With r²SCAN on a learned potential's paths, we obtain for migration of the magnesium vacancy in magnesium germanium arsenide (MgGeAs2) (I-42d, No. 122) (ion charge: 2, path: the easiest) a diffusion energy barrier of 0.71 eV.